compound & symmetry & functional & remark & energy of mixing from CaRh3GaGe and CaRh3SnGe in the P-6m2 structure [meV/atom] \\
\hline
SnGaRh$_6$Ca$_2$Ge$_2$ & No. 187 & DFT (PBEsol) & doubtful: the cell and its end members may not have kept one structure & 8.663 \\